According to r2SCAN, H trapped at a vacancy of Si in TaSi2 (space group P6222) (H next to 2 Ta and 2 Si) (remark: not checked against measurements) has a binding energy of interstitial hydrogen to the vacancy excluding ZPE (positive for attraction) of 0.97 eV and a vacancy trapping energy of interstitial hydrogen with zero-point correction (positive when trapping is favorable) of 1.00 eV.

According to r2SCAN, H trapped at a vacancy of C in Ti3SiC2 (space group P63/mmc) (H next to 6 Ti) (remark: not checked against measurements) has a binding energy of interstitial hydrogen to the vacancy excluding ZPE (positive for attraction) of 1.26 eV and a vacancy trapping energy of interstitial hydrogen with zero-point correction (positive when trapping is favorable) of 1.24 eV.